First-principles data

At the r2SCAN level, FeRhNi4 (space group Amm2) (-1% biaxial strain in the (001) plane) shows a DOS near E$_F$ (about ±0.2 eV) of 0.738 states/eV per atom, a spin polarization P close to the Fermi level of -68.66 % and a maximum local spin moment of 3.083 Bohr magnetons. According to HSE06+D3(BJ), Na2H11PO8 (space group Pmn21) (+3% uniaxial strain along [100]) has a calculated smallest valence-to-conduction band gap at the same k-point of 7.160 eV. At the HSE06 level, rhombohedral MoAu$_3$ (space group No. 166) shows an average v$_F$ of 6.511 10⁵ m/s, a G$_H$ of 27.83 GPa, a modulus of elasticity (Hill average) of 79.37 GPa, a C11 of 241.2 GPa, a C12 of 204.2 GPa and a C13 of 122.1 GPa. According to HSE06, hexagonal Ti$_4$PbC$_2$Se (space group No. 187) has a volume of 14.2 Å^3/atom. At the HSE06 level, SrTl2Se2O8 (space group R-3m) shows a volume of 17.1 Å^3/atom. At the SevenNet-l3i5 (machine-learned potential) level, trigonal CoBi$_2$O$_6$ (space group No. 162) shows a G$_H$ of 28.01 GPa, a modulus of elasticity (Hill average) of 76.06 GPa, a C11 of 173.7 GPa, a C12 of 99.33 GPa, a C13 of 54.43 GPa and a C33 of 96.91 GPa. At the optB88-vdW level, Lu3CP (space group Cmcm) shows a DOS near E$_F$ (about ±0.2 eV) of 0.747 states/eV per atom. According to r2SCAN+D3(BJ), trigonal Sn$_2$PtS$_3$Se$_3$ (space group No. 156) (-1.6% (0001) biaxial strain) has a calculated bandgap energy of 0.59 eV.